First-principles data

Calculations on Co$_{3}$Ir in Cmmm with r2SCAN + spin-orbit coupling yield a μ₀H_a of 4.9 T.
With r2SCAN + spin-orbit coupling, we obtain for YFeNi4 in Cmmm a μ₀H_a of 1.4 T.
Calculations on RhPd$_{2}$Pt$_{2}$ in C2/m with r2SCAN + spin-orbit coupling yield a μ₀H_a of 18 T.